Computed values

HSE gives a Fe_B center in zinc-blende BN (charge 0, spin 5/2, about Td symmetry, nucleus: B with 4 N at 1.56 Å, 3.61 Å from the atom with the most spin, mean of 6 alike) (remark: in a test radical the isotropic part was over 25% off the all-electron value) a principal ¹¹B hyperfine value (smallest in size) of -0.54 MHz, a principal ¹¹B hyperfine value (middle in size) of -0.58 MHz, a principal ¹¹B hyperfine value (largest in size) of 1.03 MHz and a core-polarization part of the isotropic ¹¹B hyperfine coupling of 0.00 MHz.